DFT results

TiO2(112) (I41/amd)/Si3Ge(112) [diamond structure (110)] stack, lattice match 3 / r²SCAN+rVV10 / work of separation (WoS) 1.42 J m⁻² / shortest interatomic distance across the interface 1.66 Å / dipole-induced potential shift at the interface 0.686 eV
P42/mnm RuO2(100) on F-43m ZnSe(110) / r²SCAN+rVV10 (remark: this method failed a lab check: work of separation) / work of separation (WoS) 0.773 J m⁻²
MgPd(110)/TiSi2(010) (Fddd) stack / r²SCAN+rVV10 / work of separation (WoS) 2.41 J m⁻² / shortest interatomic distance across the interface 2.31 Å / work function of the film minus that of the substrate -0.114 eV
I4/mmm Ca4Bi2O(001) on P42/ncm AuBr(001) / r²SCAN+rVV10 / work of separation (WoS) 0.305 J m⁻² / shortest interatomic distance across the interface 3.11 Å / dipole-induced potential shift at the interface -0.247 eV
Cu2ZnSiS4(010)/Cu2HgSiTe4(103) stack / r²SCAN+rVV10 / work of separation (WoS) 0.297 J m⁻² / shortest interatomic distance across the interface 2.28 Å / dipole-induced potential shift at the interface -0.0625 eV
In(110)/TmTl(100) stack, lattice match 2 / r²SCAN+rVV10 / work of separation (WoS) 2.28 J m⁻² / shortest interatomic distance across the interface 3.14 Å / work function of the film minus that of the substrate 0.617 eV
TiGa3(001)/TiC(100) stack / r²SCAN+rVV10 / work of separation (WoS) 2.56 J m⁻² / shortest interatomic distance across the interface 2.04 Å / work function of the film minus that of the substrate -0.432 eV
In(101) on HfO2(210) (polar orthorhombic hafnia structure) / r²SCAN+rVV10 (remark: this method failed a lab check: a work of adhesion's change between two substrates) / interfacial cleavage energy 0.750 J m⁻² / work of adhesion (capped at twice the metal surface energy) 0.753 J m⁻² / wetting angle θ 62.8 degrees